Simulation summary

- cubic MnFeCr4S8 (F-43m): MACE-MPA-0 (machine-learned potential) (remark: not the ground state) atomic volume 18.3 A^3/atom
- rutile molybdenum dioxide (P4_2/mnm), P = 5 GPa, initial space group P-421m: PBE calculated bandgap 0.00 eV